First-principles data

According to r2SCAN-D4//ωB97X-D3(BJ), IrO2(OH) → IrO(OH) + O (gas phase) (remark: not checked against measurements) has a 0 K bond dissociation energy of 5.00 eV.

According to CCSD(T)//ωB97X-D3(BJ), CH2FCHF2 → CHF2CH2 + F (gas phase) (parent molecule: 1,1,2-trifluoroethane) (remark: not checked against measurements) has a 0 K bond dissociation energy of 4.73 eV.

According to PBE0-D3(BJ)//ωB97X-D3(BJ), the gas-phase dissociation CuH → Cu + H (remark: not checked against measurements) has a 0 K bond dissociation energy of 2.55 eV.

At the ωB97M-V//ωB97X-D3(BJ) level, the CH2 + SH dissociation channel of the isolated CH2SH molecule (parent molecule: sulfanylmethyl radical) (remark: not checked against measurements) shows a 0 K bond dissociation energy of 3.86 eV.

At the B2GP-PLYP-D3(BJ)//ωB97X-D3(BJ) level, the gas-phase dissociation SOCl2 → SCl2 + O (remark: not checked against measurements) shows a 0 K bond dissociation energy of 4.32 eV.

At the PBE0-D3(BJ)//ωB97X-D3(BJ) level, the gas-phase dissociation GeMe4 → GeMe3 + CH3 (remark: not checked against measurements) shows a 0 K bond dissociation energy of 3.34 eV.

According to B2GP-PLYP-D3(BJ)//ωB97X-D3(BJ), the gas-phase dissociation ZrMeF → ZrMe + F (remark: not checked against measurements; a ground state's spin is unsure; spin-contaminated) has a 0 K bond dissociation energy of 6.73 eV.

At the ωB97M-V//ωB97X-D3(BJ) level, the gas-phase dissociation AlPhCl2 → AlPhCl + Cl (remark: not checked against measurements) shows a 0 K bond dissociation energy of 5.22 eV.

According to ωB97M-V//ωB97X-D3(BJ), the gas-phase dissociation MoOBr4 → MoOBr3 + Br (remark: not checked against measurements) has a 0 K bond dissociation energy of 1.04 eV.

At the B2GP-PLYP-D3(BJ)//ωB97X-D3(BJ) level, the HfCl3 + SiH3O dissociation channel of the isolated HfCl3(OSiH3) molecule (remark: not checked against measurements) shows a 0 K bond dissociation energy of 6.25 eV.

According to ωB97M-V//ωB97X-D3(BJ), the gas-phase dissociation InH2I → InHI + H (remark: not checked against measurements) has a 0 K bond dissociation energy of 2.91 eV.

According to PBE0-D3(BJ)//ωB97X-D3(BJ), the gas-phase dissociation As(NH2)2 → As(NH2) + NH2 (remark: not checked against measurements; a ground state's spin is unsure) has a 0 K bond dissociation energy of 2.79 eV.

At the r2SCAN-D4//ωB97X-D3(BJ) level, AsF2Br → AsFBr + F (gas phase) (remark: not checked against measurements) shows a 0 K bond dissociation energy of 4.68 eV.

At the B2GP-PLYP-D3(BJ)//ωB97X-D3(BJ) level, the gas-phase dissociation CH2CHO → CHCHO + H (parent molecule: vinoxy radical) (remark: not checked against measurements; a species has a lower, rearranged form) shows a 0 K bond dissociation energy of 4.65 eV.

According to PBE0-D3(BJ)//ωB97X-D3(BJ), the gas-phase dissociation MoCpMe(CO)3 → MoCpMe(CO)2 + CO (remark: not checked against measurements) has a 0 K bond dissociation energy of 1.76 eV.

At the CCSD(T)//ωB97X-D3(BJ) level, the SiCl3 + SH dissociation channel of the isolated SiCl3(SH) molecule (remark: not checked against measurements) shows a 0 K bond dissociation energy of 3.82 eV.

According to B2GP-PLYP-D3(BJ)//ωB97X-D3(BJ), the gas-phase dissociation AlMe3(NMe3) → AlMe3 + NMe3 (remark: not checked against measurements) has a 0 K bond dissociation energy of 1.19 eV.

At the r2SCAN-D4//ωB97X-D3(BJ) level, the gas-phase dissociation HfCl(OH)3 → Hf(OH)3 + Cl (remark: not checked against measurements) shows a 0 K bond dissociation energy of 5.36 eV.

At the CCSD(T)//ωB97X-D3(BJ) level, the gas-phase dissociation SbClBr → SbCl + Br (remark: not checked against measurements) shows a 0 K bond dissociation energy of 2.60 eV.

According to ωB97M-V//ωB97X-D3(BJ), the gas-phase dissociation Ge(OH)(Me-amd) → Ge(Me-amd) + OH (Me-amd: N,N'-dimethylacetamidinato) (remark: not checked against measurements) has a 0 K bond dissociation energy of 4.15 eV.

At the CCSD(T)//ωB97X-D3(BJ) level, the YCl3 + PH3 dissociation channel of the isolated YCl3(PH3) molecule (remark: not checked against measurements) shows a 0 K bond dissociation energy of 0.86 eV.

At the r2SCAN-D4//ωB97X-D3(BJ) level, the gas-phase dissociation Hf(OEt) → Hf + OEt (remark: not checked against measurements; an atom's spin-orbit lowering may be too small; a structure keeps a stray imaginary mode) shows a 0 K bond dissociation energy of 5.10 eV.

At the CCSD(T)//ωB97X-D3(BJ) level, CClBr3 → CClBr2 + Br (gas phase) (remark: not checked against measurements) shows a 0 K bond dissociation energy of 2.26 eV.

According to r2SCAN-D4//ωB97X-D3(BJ), the gas-phase dissociation FeCpH(CO)2 → FeCpH(CO) + CO (remark: not checked against measurements) has a 0 K bond dissociation energy of 2.27 eV.